- a-SiO2 slab with 4.1 surface OH per nm², reaction [C4H12NSi]* + Ru(cymene)(chd) → [C4H12NSi]Ru(cymene)* + chd (Ru(cymene)(chd) = (1,3-cyclohexadiene)(p-cymene)ruthenium) at a full inhibitor layer of bis(dimethylamino)dimethylsilane (bound by SiMe2(NMe2)2 + H* → SiC4H12N* + C2H7N; 2.1 per nm²), 1.45 nm² supercell, gas pressure 10 Pa: transition-state theory on r2SCAN+rVV10 (remark: not checked against measurements; no saddle was found; one patch of a glass that a learned potential made; the products lie above the transition state; the slab has a lower form; with estimated vibrations) log10 of the reactive sticking coefficient at 250 °C -27.8
- a-HfO2 slab with 6.7 surface OH per nm², reaction O-H* + Hf(NO3)4 → O-Hf(NO3)3* + HNO3 at a full inhibitor layer of bis(dimethylamino)dimethylsilane (bound by SiMe2(NMe2)2 + H* → SiC4H12N* + C2H7N; 1.7 per nm²), less one molecule per cell,, 1.19 nm² supercell, gas pressure 10 Pa: transition-state theory on r2SCAN+rVV10 (remark: not checked against measurements; from a constrained structure, not a true saddle; one patch of a glass that a learned potential made; with estimated vibrations) log10 of the reactive sticking coefficient at 250 °C 0.0
- clean TiN(100), reaction Ru(EtCp)2 → C14H17Ru* + H* (by C-H scission, on the surface's metal atoms; Ru(EtCp)2 = bis(ethylcyclopentadienyl)ruthenium) at a full inhibitor layer of phenylphosphonic acid (bound by PhPO3H2 → PC6H6O3* + ½ H2; 4.5 per nm²), 1.78 nm² supercell, gas pressure 10 Pa: transition-state theory on r2SCAN+rVV10 (remark: not checked against measurements; from a constrained structure, not a true saddle; with estimated vibrations) log10 of the reactive sticking coefficient at 250 °C -32.3
- Ru(0001), with a quarter layer of O in hcp hollows (2×2), reaction Hf(OtBu)4 → C16H35HfO4* + H* (by C-H scission, on the surface's metal atoms; Hf(OtBu)4 = tetrakis(tert-butoxo)hafnium), 1.76 nm² cell, gas at 10 Pa: transition-state theory on optB88-vdW//r2SCAN+rVV10 (remark: r2SCAN+rVV10 missed its lab check on sticking probabilities; with estimated vibrations) log10 of the reactive sticking coefficient at 250 °C 0.0
- bare Mo(110), reaction MoCl5 → MoCl4* + Cl* at a full inhibitor layer of pinacolborane (bound by HBpin → BC6H12O2* + ½ H2; 2.6 per nm²), 1.54 nm² cell, gas at 10 Pa: transition-state theory on r2SCAN+rVV10 (remark: not checked against measurements; each molecule is taken to wait as the bound ion; from a constrained structure, not a true saddle; the top may be a constrained point on the way into the layer; with estimated vibrations) log10 of the reactive sticking coefficient at 400 °C 0.0
- Si0.5Ge0.5(100) whose mixed Si-Ge dimers bear OH on Si and H on Ge, on alternating sides of the row, reaction O-H* + Hf(NMe2)4 → O-Hf(NMe2)3* + HNMe2 (Hf(NMe2)4 = tetrakis(dimethylamido)hafnium), 1.22 nm² supercell, gas pressure 10 Pa: transition-state theory on HSE06-D3(BJ)//r2SCAN+rVV10 (remark: r2SCAN+rVV10 missed its lab check on sticking probabilities; an upper limit; no saddle was found; one random arrangement of the alloy) log10 of the reactive sticking coefficient at 250 °C 0.0
- bare Co(0001), reaction MoCl5 → MoCl4* + Cl* at a full inhibitor layer of butylphosphonic acid (bound by BuPO3H2 → PC4H10O3* + ½ H2; 5.4 per nm²), 1.47 nm² cell, gas at 10 Pa: transition-state theory on optB88-vdW//r2SCAN+rVV10 (remark: not checked against measurements; a surface atom is drawn up, over an unknown barrier; an upper limit; from a constrained structure, not a true saddle; the true top may be higher; with estimated vibrations) log10 of the reactive sticking coefficient at 400 °C -31.1
- bare W(110) slab, reaction [C4H9S]* + MoCl5 → Cl* + [C4H9S]MoCl4 at a full inhibitor layer of butanethiol (bound by BuSH → C4H9S* + ½ H2; 6.1 per nm²), 1.48 nm² supercell, gas pressure 10 Pa: transition-state theory on optB88-vdW//r2SCAN+rVV10 (remark: not checked against measurements; each molecule is taken to wait as the bound ion; from a constrained structure, not a true saddle; the top may be a constrained point on the way into the layer; with estimated vibrations) log10 of the reactive sticking coefficient at 400 °C -21.0